crystal & symmetry & functional & specific surface energy [J/m2] \\
\hline
(110) Ga$_{32}$As$_{31}$ surface & P-43m & r2SCAN+rVV10 & 0.78 \\
(11-21) Zr$_6$O$_2$N surface & P-31m & DFT-r2SCAN & 1.69 \\